Simulation summary

vapor-phase oxidative addition (OA) step RuCl2(CO)2 + CH3CH2I → Ru(C2H5)Cl2I(CO)2 | ωB97X-D3(BJ) (remark: a species has a lower, rearranged form) | Hirshfeld charge on the Ru in the product 0.35 e